Calculated properties

[DFT (PBEsol)] Ga4Al4N7P in Cm, no. 8, (010) biaxial strain, ε = -2.4%: mean electron effective mass = 0.24 m_e
[GW (G₀W₀@PBE)] BaSnO2 in P4/nmm, no. 129, using the PbSnO2 cell parameters: calculated band gap = 1.68 eV
[DFT (PBEsol)] SrFe2P2 in I4/mmm, no. 139: density of states within about 0.2 eV of the Fermi level = 0.475 states/eV per atom, Drude plasma energy (mean over directions) = 3.339 eV, Drude plasma energy (in the basal plane) = 3.428 eV, Drude plasma energy (along c) = 3.155 eV, resistivity times mean free path, ρλ (mean over directions) = 18.06 10⁻¹⁶ Ω m², resistivity times mean free path, ρλ (in the basal plane) = 17.50 10⁻¹⁶ Ω m²
[DFT (PBEsol)] orthorhombic SrZrO3 in Pnma, no. 62, (001) biaxial strain, ε = +2.25%: energy relative to the unstrained cell = 11.30 meV/atom, mean in-plane stress, positive in tension = 5.835 GPa
[DFT (LDA)] CaLi5 in P6/mmm, no. 191: density of states within about 0.2 eV of the Fermi level = 0.604 states/eV per atom, shear modulus (Hill average) = 9.26 GPa, Young's modulus (Hill average) = 23.75 GPa, elastic constant C11 = 32.16 GPa, elastic constant C12 = 11.78 GPa, elastic constant C13 = 12.30 GPa
[PBEsol+SOC] HfWSe4, sheet (remark: doubtful): density of states within about 0.2 eV of the Fermi level = 0.497 states/eV per atom
[PW91] L12 Ni3Si, using the Ni3Ge cell parameters (remark: doubtful): density of states within about 0.2 eV of the Fermi level = 0.506 states/eV per atom
[DFT (PBEsol)] Al4PAsSb2 in Cm, no. 8 (remark: without LO-TO splitting): highest zone-center phonon frequency = 407 cm-1
[PET-OMat-S (machine-learned potential)] half-Heusler TiCoAs, at a pressure of 10 GPa (remark: without LO-TO splitting): highest zone-center phonon frequency = 303 cm-1
[DFT (PBE)] HfSiGe2 in Pm, no. 6: volume = 21.5 Å³/atom
[DFT (PBEsol)] Hf2TiNbN4 in Cmmm, +0.5% biaxial strain in the (001) plane: density of states within about 0.2 eV of the Fermi level = 0.401 states/eV per atom, energy relative to the unstrained cell = 0.843 meV/atom, mean in-plane stress, positive in tension = 2.889 GPa
[DFT (PBEsol)] Sc2InGaS6 in Cm, no. 8, (001) biaxial strain, ε = +2%: longest distance from In to its first shell of neighbours = 2.811 Å, strain normal to the (001) plane = -1.598 %
[GW (G₀W₀@PBE)] ScCu2InO4 in P-3m1, no. 164, (0001) biaxial strain, ε = +1%: calculated band gap = 1.80 eV
[DFT (PBEsol)] HfNb2TiO8 in Pm, no. 6, at a pressure of 8 GPa: volume = 11.2 Å³/atom
[MACE-MPA-0 (machine-learned potential)] BaPbZr2O6 in I4mm, no. 107 (remark: without LO-TO splitting): highest zone-center phonon frequency = 757 cm-1
[DFT (PBEsol)] w-BN in P63mc: elastic Debye temperature = 1904 K; vs experimental value: Debye temperature = 1460 K (w-BN (wurtzite))
[GFN1-xTB (tight binding)] ordered CuCl0.5I0.5 in R-3m, no. 166 (remark: without LO-TO splitting): highest zone-center phonon frequency = 192 cm-1
[DFT (r2SCAN)] ZnSiO3 in C2/m, +3% uniaxial strain along [010], other dimensions held (remark: without LO-TO splitting): highest zone-center phonon frequency = 908 cm-1
[DFT (PBEsol)] WMoC2 in Pmm2, -1.6% uniaxial strain along [010]: calculated band gap = 0.00 eV; vs experimental value: unstrained WMoC2 (hexagonal, P-6m2): band gap = 0 eV (a metal, no gap)
[PBE0] Al2AsP in P-4m2: calculated band gap = 2.63 eV
[TPSS] Ni3In3Sb2 in Pmm2, no. 25, using the Ag3In3Sb2 cell parameters: density of states within about 0.2 eV of the Fermi level = 0.800 states/eV per atom
[DFT (r2SCAN)] CdV2P4O14 in P-1: largest spin moment on one atom = 1.880 μB
[DFT (PBEsol)] Pb2TiSnO6 in Pmm2, no. 25, (100) biaxial strain, ε = -1%: hole mass (harmonic mean over directions) = 0.531 m_e, energy relative to the unstrained cell = 2.149 meV/atom, mean in-plane stress, positive in tension = -2.380 GPa
[MACE-MPA-0 (machine-learned potential)] CoNi3GeSi3 in Pm, no. 6, (010) biaxial strain, ε = +2%: volume = 12.4 Å³/atom